Relaxed structures from a DFT study of the aqueous cleavage of the Si-Cl bond of Si(SiH3)3-Cl (a cluster model of silicon after a halogen's etch) by water; 2 further explicit waters

They can include metastable forms and fragments. Learned potentials proposed many of the starting structures.

The reactants' complex (1 Cl, 15 H, 3 O and 4 Si atoms, singlet), relaxed in B3LYP-D4 in a continuum of water:
23
pbc="F F F"
Si 1.983 0.71 -1.487
Si 1.056 -1.048 -0.238
Si 0.645 -0.581 2.025
Si -0.498 -2.378 -1.389
Cl 2.679 -2.476 -0.013
O -0.419 3.217 0.632
O -1.012 0.81 -0.525
O -2.891 -0.703 0.851
H 1.987 1.967 -0.695
H 1.208 0.931 -2.735
H 3.387 0.385 -1.857
H -0.315 0.526 2.247
H 1.945 -0.217 2.65
H 0.137 -1.81 2.688
H 0.217 -3.028 -2.52
H -1.004 -3.443 -0.485
H -1.644 -1.608 -1.93
H 0.55 3.283 0.628
H -0.657 3.218 1.573
H -0.833 1.693 -0.115
H -1.316 0.999 -1.426
H -2.256 -0.116 0.379
H -2.95 -0.331 1.742

The products' complex (1 Cl, 15 H, 3 O and 4 Si atoms, singlet), relaxed in B3LYP-D4 in a continuum of water:
23
pbc="F F F"
Si -0.598 -2.056 0.159
Si -0.311 -0.04 -1.027
Si -2.38 1.044 -1.266
Si 0.65 -0.457 -3.132
Cl 3.143 -0.423 0.777
O -0.053 1.675 2.235
O 1.411 -0.021 3.285
O 0.665 1.019 -0.13
H 0.562 -2.97 0.001
H -0.785 -1.767 1.606
H -1.813 -2.753 -0.346
H -3.006 1.284 0.061
H -2.215 2.35 -1.957
H -3.282 0.182 -2.074
H 0.805 0.801 -3.91
H 1.986 -1.093 -2.986
H -0.237 -1.382 -3.888
H 0.557 0.959 2.762
H 0.234 2.573 2.478
H 2.019 -0.242 2.527
H 0.909 -0.835 3.462
H 0.182 1.521 1.245
H 1.556 0.63 0.118

An intermediate (1 Cl, 15 H, 3 O and 4 Si atoms, singlet), relaxed in B3LYP-D4 in a continuum of water:
23
pbc="F F F"
Si 1.198 0.84 -2.258
Si 0.673 -0.336 -0.308
Si 0.298 -2.639 -0.454
Si 1.278 0.577 1.759
Cl 3.13 -1.014 -0.396
O -2.533 -0.938 1.669
O -1.176 0.157 -0.28
O -1.581 2.737 -0.262
H 0.016 1.563 -2.808
H 2.257 1.846 -1.985
H 1.683 -0.096 -3.304
H 0.889 -3.175 -1.706
H 0.914 -3.336 0.705
H -1.157 -2.966 -0.46
H 1.789 -0.479 2.67
H 2.331 1.612 1.588
H 0.112 1.226 2.428
H -2.031 -0.878 2.499
H -2.652 -1.89 1.52
H -1.36 1.151 -0.277
H -1.726 -0.256 0.46
H -1.402 3.124 -1.134
H -0.95 3.171 0.336
